DFT results

According to DFT (r2SCAN), the GaSi3C3N (001) surface (Pm) (remark: may be polar) has a surface energy of 2.46 J/m². At the r2SCAN+U+rVV10 level, the (201) surface of CuGeO3 (Pmmn) (remark: perhaps lowered by a distortion) shows a surface energy of 0.31 J/m². At the DFT (r2SCAN) level, the NdNi2Si2 (105) surface (I4/mmm) (ISPIN = 1) shows a surface energy of 1.59 J/m². According to DFT (r2SCAN), the Zr7AgGa2 (201) surface (P4/mmm) has a surface energy of 1.73 J/m². According to r2SCAN+rVV10, the Pt2BP7F24 (11-1) surface (Pm) has a surface energy of 0.10 J/m². According to DFT (r2SCAN), the cubic double perovskite NaBa2OsO6 (331) surface has a surface energy of 0.79 J/m². According to DFT (r2SCAN), the (001) surface of Pd2HgAl (P4/mmm) has a surface energy of 0.89 J/m². According to r2SCAN+rVV10, the Ba3GaSb3 (001) surface (Cmce) has a surface energy of 0.40 J/m².